## Si, defect pair of an O interstitial and substitutional B, -1 charge state, slightly distorted from Cs to C1 symmetry
PBEsol at r2SCAN's lattice results
average O–Si bond length (2 bonds of the defect O, 64-site supercell, single k-point): 1.635 Å
average B–Si bond length (4 bonds of the defect B, 64-site supercell, single k-point): 2.060 Å

## dissociation of adsorbed N<sub>2</sub> into 2 adsorbed N atoms on Ru(0001) at an O precoverage of 11.8 nm⁻², slab cell with a surface area of 1.02 nm²
rev-vdW-DF2 results
remark: not checked against measurements
reaction energy relative to isolated adsorbed species, without coadsorbate interactions: 0.76 eV

## gas-phase reaction [In(NEt2)]2 → 2 In(NEt2)
a collision-limit estimate on PBE0-D3(BJ) results
remark: not checked against measurements
log10 of the upper limit to the high-pressure-limit rate constant (s⁻¹) at 200 °C: 7.6
log10 of the upper limit to the high-pressure-limit rate constant (s⁻¹) at 300 °C: 9.6
log10 of the upper limit to the high-pressure-limit rate constant (s⁻¹) at 400 °C: 10.9

## hexagonal La<sub>7</sub>Rh<sub>3</sub> (P6<sub>3</sub>mc), r2SCAN-relaxed structure
r2SCAN + spin-orbit coupling results
product of bulk resistivity and electron mean free path for current along a, with constant mean free path: 35.6 ×10⁻¹⁶ Ω m²
(ρ₀λ)_c, constant mean free path: 22.8 ×10⁻¹⁶ Ω m²
ρλ product (constant mean free path, from the direction-averaged conductivity): 30.0 ×10⁻¹⁶ Ω m²

## InGaZnO4 (P2/m), vacancy of Ga next to a vacancy of O, with its cations ordered, on the O site with 2 Ga + 2 Zn neighbours at a mean 1.99 Å, net spin 2 μB at charge +1 and 1 μB at charge 0
HISS results
remark: one charge is never the lowest (negative U); such values missed their lab check
full width at half maximum of the emission band at 0 K for electron capture at charge +1: 0.51 eV

## gas-phase dissociative electron attachment e⁻ + SiMe(OSiH3) → Si(OSiH3) + CH3⁻
CCSD(T)//ωB97X-D3(BJ) results
remark: not checked against measurements
0 K thermochemical limit for the reaction: 3.10 eV

## Si<sub>2</sub>N<sub>2</sub>O glass, one He atom, bottleneck of one cell, ring = 6 Si + 5 N + 1 O, d(bottleneck center–nearest atom) = 1.97 Å in the unperturbed host, guest–host d<sub>min</sub> = 2.09 Å for He···O
transition-state theory on r2SCAN+rVV10 results
remark: not checked against measurements; a learned potential made the glass; uncertain by an order of magnitude or more; a real film may be far more permeable
log10 P at 25 °C for that cell (dilute-gas permeability P in mol/(m·s·Pa)): -26.4
log10 P at 200 °C for that cell (dilute-gas permeability P in mol/(m·s·Pa)): -21.6
log10 P at 400 °C for that cell (dilute-gas permeability P in mol/(m·s·Pa)): -19.2
log10 P at 900 °C for that cell (dilute-gas permeability P in mol/(m·s·Pa)): -16.7

## the reaction CF3C(O)CO* → CC(CF3)O* + O* on Rh(211)
r2SCAN+rVV10//rev-vdW-DF2 results
remark: not checked against measurements; the slab's lower magnetic state isn't used
reaction energy relative to isolated adsorbed species, without coadsorbate interactions: -0.57 eV

## wurtzite AlN with Gd on 33.3% of the cation sites, (0001) film at -2% biaxial strain, one quasi-random Al32Gd16N48 cell
r2SCAN+rVV10 results
average effective coordination number of Al: 3.9
average bond length of Al: 1.910 Å
average effective coordination number of Gd: 4.0
average bond length of Gd: 2.245 Å
average effective coordination number of N: 3.3
average bond length of N: 1.951 Å

## α-quartz SiO<sub>2</sub>, Cr substituting for Si, charge -2, spin 2, about C2 symmetry, nucleus: O with 2 Si at 1.60 to 1.61 Å, 3.57 Å from the atom with the most spin, mean of 4 alike
hybrid DFT (HSE06) results
isotropic hyperfine parameter a for ¹⁷O: -0.48 MHz
anisotropic part b of the ¹⁷O hyperfine interaction (A∥ = a<sub>iso</sub> + 2b): -0.27 MHz
eQV_zz/h at the ¹⁷O nucleus: -5.62 MHz
electric field gradient asymmetry parameter: 0.14
integrated spin magnetization in the atom's Voronoi volume: 0.005 electrons
PAW-sphere p spin population of the atom: 0.001 electrons

## alpha-quartz GeO2 (P3121), B on Ge's site
DD-RSH-CAM results
remark: the carriers may be the host's own; a charge may not be stable; the host's gap may be too wide; this method missed its lab check
E(0/+) - E<sub>VBM</sub>: 1.97 eV
donor ionization energy (0/+): 6.69 eV

## polar orthorhombic (Pca21) Hf0.5Zr0.5O2 with Gd on 6.25% of the cation sites and compensating vacancies on 1.56% of the O sites, (111) film at 0% biaxial strain, one quasi-random Hf15Zr15Gd2O63 cell, single domain, axis 1 the long one and 3 along the polarization as counted from fluorite
DFT-LDA results
remark: not checked against measurements
piezoelectric tensor component e<sub>33</sub>: -1.53 C m⁻²
piezoelectric tensor component e<sub>31</sub>: -0.93 C m⁻²
piezoelectric tensor component e<sub>32</sub>: -1.48 C m⁻²
piezoelectric tensor component e<sub>15</sub>: -0.10 C m⁻²
piezoelectric tensor component e<sub>24</sub>: 0.74 C m⁻²

## cubic LiAg<sub>2</sub>Ge (Fm-3m), monocrystalline with (110) top facet, current flow in the plane of that facet and normal to [1-10], zero surface specularity
r2SCAN + a Boltzmann size-effect model results
remark: not checked against measurements; its bulk resistivity comes from a calculation that missed its lab check; the phonons aren't converged
square-wire resistivity at 295 K and 5 nm linewidth: 37.4 μΩ·cm
square-wire resistivity at 295 K and 10 nm linewidth: 25.1 μΩ·cm
square-wire resistivity at 295 K and 20 nm linewidth: 19.0 μΩ·cm

## amorphous In-Ga-Zn-O (In:Ga:Zn = 2:1:1), metal atom (of those within 4 Å) whose 1s level changes most at an O vacancy (charge +2)
LAK ΔSCF on r2SCAN geometries results
remark: not checked against measurements; a learned potential made the glass; without the cell's charged background, about 0.2 eV higher per unit of positive charge; some sites include a lasting rearrangement of the glass
Ga 2p core-level shift (CLS) averaged over 4 Ga sites and referenced to the mean Ga binding energy in the defect-free film: 0.42 eV
minimum Ga 2p core-level binding-energy shift over 4 Ga sites (relative to the Ga mean in the defect-free film): -0.16 eV
highest Ga 2p core-level shift among 4 Ga sites, relative to the mean Ga 2p binding energy of the defect-free film: 0.96 eV
In 3d core-level shift (CLS) averaged over 13 In sites and referenced to the mean In binding energy in the defect-free film: 0.43 eV
minimum In 3d core-level binding-energy shift over 13 In sites (relative to the In mean in the defect-free film): -0.81 eV
highest In 3d core-level shift among 13 In sites, relative to the mean In 3d binding energy of the defect-free film: 0.81 eV

## gaseous Y(SH)3
PBE0-D3(BJ) results
electric dipole moment: 0.01 D
E<sub>HOMO</sub>: -7.59 eV
computed ΔE<sub>HOMO</sub>-LUMO: 5.20 eV
zero-point energy (ZPE): 65.8 kJ mol⁻¹
standard molar entropy at 298 K: 389 J/(mol K)
calculated harmonic wavenumber of the strongest IR absorption band: 340 cm⁻¹

## hafnon (HfSiO<sub>4</sub>), Al substituting for Si, total magnetization (μB): 1 for q = 0, 0 for q = -1
DFT (r2SCAN) results
remark: the same atoms are lower as another defect; this method missed its lab check
acceptor ionization energy (−/0): 0.15 eV
E<sub>CBM</sub> - E(−/0): 5.84 eV